First-principles data

* BaMg2Au4 (#139): r2SCAN formation energy -0.63 eV per atom
* Zr28Ti8TlIn7Pb6C20Bi6Te (#8): r2SCAN formation energy -0.75 eV per atom